Calculated properties

| crystal | space group | case | functional | remark | result |
|---|---|---|---|---|---|
| N on O's site in amorphous InGaZnO4 of low density (5.24 g/cm³) | - | at an O site originally bonded to Ga at 1.84 Å, Ga at 1.84 Å, Zn at 2.04 Å | DFT-r2SCAN | a learned potential made the glass; not checked against measurements, and a related check on crystals missed; one site in one model | transition level above valence band (+1/-1) 0.80 eV |
| B substituting for S in free-standing monolayer 1T-HfS2 | - | - | DFT-HSE06 | depends on the cell's size; one charge is never the lowest in HSE06 (negative U); such values missed their lab check | transition level above valence band (0/-1) 2.20 eV; transition level below conduction band (0/-1) -0.01 eV; transition level relative to the vacuum level (0/-1) -4.86 eV |
| monoclinic hafnium oxide | - | vacancy-H pair (Va_{Hf}–H_{i}), global-minimum configuration found for each charge state | DFT-HSE06 | not checked against measurements | transition level above valence band (-1/-3) 1.79 eV; pressure coefficient of the transition level's height above the valence band (-1/-3) 17 meV/GPa; pressure coefficient of the transition level's depth below the conduction band (-1/-3) -17 meV/GPa |
| aluminum adatom on free-standing single-layer 1T-SnSe2 | - | - | r2SCAN+rVV10 | a shallow level, mostly set by the cell's size; depends on the cell's size; such values missed their lab check | transition level above valence band (+1/0) 0.76 eV; transition level below conduction band (+1/0) 0.34 eV; transition level relative to the vacuum level (+1/0) -5.57 eV |
| β-silicon nitride | - | vacant N site (Va_{N}), N sublattice position coordinated by 3 Si atoms, mean separation 1.74 Å, total spin magnetization 0 μB (charge state -1), 1 μB (charge state -2), metastable state of the -2 defect | DFT-HSE06 | - | transition level above valence band (-1/-2) 5.05 eV; transition level below conduction band (-1/-2) 0.71 eV |
| tetragonal barium titanate | - | N substituting for O (N_{O}), Wyckoff position 2c, coordinated by 2 Ti at an average distance of 1.99 Å | G0W0 from r2SCAN + r2SCAN relaxation energies | the perfect host is probably unstable at 0 K; an unsure finite-size correction; the host's gap is unsure; not converged with the cell's size; not checked against measurements | transition level above valence band (+5/+4) 0.22 eV |
| dysprosium oxide | Ia-3 | Ti substituting for Dy (Ti_{Dy}), Wyckoff 8a site, 6-fold coordinated by O, mean neighbour distance 2.28 Å | r2SCAN with HSE06 band edges | less sure for a partly filled d or f shell; the host's gap may be too narrow; this method missed its lab check | transition level above valence band (+1/0) 3.95 eV; transition level below conduction band (+1/0) 1.50 eV; transition level above valence band (0/-1) 5.24 eV; transition level below conduction band (0/-1) 0.21 eV |
| tungsten trioxide | P21/c | F substituting for O (F_{O}), 4e Wyckoff site, 2 W neighbours, mean distance 1.91 Å | DFT-HSE06 | a less sure level; the host's gap is unsure; this method missed its lab check | transition level above valence band (+1/0) 2.90 eV; transition level below conduction band (+1/0) 0.21 eV |
| β-gallium oxide | - | vacant Ga site (Va_{Ga}), Ga site, CN = 4 (O), d_avg = 1.84 Å, M = 2 μB (q = +1), 1 μB (q = 0) | DFT-r2SCAN | the same atoms are lower as another defect; one charge is never the lowest (negative U); the spin is unsure; this method missed its lab check | transition level above valence band (+1/0) 0.85 eV; transition level below conduction band (+1/0) 2.18 eV |
| 2H-WSe2 | P63/mmc | H on Se's site | r2SCAN+rVV10 with HSE06 band edges | this method missed its lab check | transition level above valence band (+1/0) 0.47 eV; transition level below conduction band (+1/0) 1.03 eV; transition level above valence band (0/-1) 1.03 eV; transition level below conduction band (0/-1) 0.47 eV |
| LiNbO3-type lithium tantalate | - | Si substituting for O (Si_{O}) | DD-RSH-CAM | an unsure finite-size correction | transition level above valence band (+6/+4) 4.90 eV; transition level below conduction band (+6/+4) 1.72 eV |
| Sb on Sn's site in free-standing monolayer SnSe (puckered) | - | - | r2SCAN+rVV10 with spin–orbit coupling | one charge is never the lowest in HSE06 (negative U); such values missed their lab check | transition level above valence band (+1/0) 0.95 eV; transition level below conduction band (+1/0) 0.35 eV; transition level relative to the vacuum level (+1/0) -3.70 eV; transition level above valence band (0/-1) 0.78 eV; transition level below conduction band (0/-1) 0.52 eV; transition level relative to the vacuum level (0/-1) -3.86 eV |
| wurtzite gallium nitride | - | Mo interstitial (Mo_{i}), global-minimum configuration found for each charge state | DFT-HSE06 | not checked against measurements | transition level above valence band (+3/+2) 1.54 eV; pressure coefficient of the transition level's height above the valence band (+3/+2) -7 meV/GPa; pressure coefficient of the transition level's depth below the conduction band (+3/+2) 46 meV/GPa |
| C | Fd-3m | Ge on C's site next to a vacancy of C, net spin 2 μB at charge 0 and 1 μB at charge -1 | DD-r2SCAN | - | transition level above valence band (0/-1) 2.05 eV; transition level below conduction band (0/-1) 3.54 eV |
| rhombohedral bismuth telluride | - | Cu interstitial (Cu_{i}) | DD-RSH-CAM + a hydrogenic model with r2SCAN's band mass | a lower state may be missing; spin-orbit coupling matters here, and is left out; less sure for a partly filled d or f shell; this method missed its lab check | transition level above valence band (+1/0) 0.70 eV; transition level below conduction band (+1/0) 0.00 eV |
| S substituting for Zr in free-standing monolayer 1T-ZrS2 | - | - | dielectric-dependent range-separated hybrid r2SCAN | the defect holds the carrier little better than the perfect sheet does; one charge is never the lowest in HSE06 (negative U); such values missed their lab check | transition level above valence band (+1/0) 0.15 eV; transition level below conduction band (+1/0) 2.71 eV; transition level relative to the vacuum level (+1/0) -7.36 eV |